LaScNb2O8 (I-4, no. 82), [001] axis strained uniaxially by -3%
functional: MACE-MPA-0 (machine-learned potential)
energy relative to the unstrained cell: 4.743 meV/atom
uniaxial stress, positive in tension: -3.988 GPa

Cd2SSe (P-4m2, no. 115), [100] axis strained uniaxially by -1%
functional: DFT-PBE
energy relative to the unstrained cell: 0.483 meV/atom
uniaxial stress, positive in tension: -0.465 GPa